Computed values

We ran DFT-r2SCAN on the O(As) defect in ordered In0.25Al0.75As [P-43m] (atomically ordered alloy) and found that its dNN(O–Al) at q = +1 is 1.84 Å, its off-centre displacement of the O atom at charge +1 is 0.64 Å, its dNN(O–Al) at q = -1 is 1.76 Å and its off-centre displacement of the O atom at charge -1 is 1.06 Å.